Computed values

| formula | space group | case | theory | remark | result |
|---|---|---|---|---|---|
| tetragonal Be8CoIrAl2 | P-4m2 | superlattice with a 1 + 1 repeat | LDA | - | median of the optical transition energies 2.829 eV |
| rhombohedral sodium tantalate | R3c | - | WC | doubtful | directional harmonic mean hole mass ⟨1/mh*⟩⁻¹ 4.619 mₑ |
| tetragonal InCrFBr2 | P4/mmm | - | PBEsol | - | average volume per atom 22.4 Å^3/atom |
| monoclinic Cs2HfF4Br2 | C2/m | - | r2SCAN | doubtful | directional harmonic mean hole mass ⟨1/mh*⟩⁻¹ 4.325 mₑ |
| hexagonal Hf2Nb2C2SeS | P-6m2 | superlattice with a 1 + 1 repeat | WC | doubtful: it includes the strain energy of another functional's geometry | formation energy per atom -1.10 eV/atom |
| TiMoCu | P4/nmm | - | r2SCAN+SOC | - | average volume per atom 14.5 Å^3/atom |
| Fe2Co4AlGa | P4/nmm | 2 + 2 superlattice | PBEsol | - | net spin moment 1.24 μB per atom |
| Li4CaPbP2H2 | Amm2 | 1 + 1 superlattice | LDA | - | density of states within about 0.4 eV of the Fermi energy 0.100 states/eV per atom |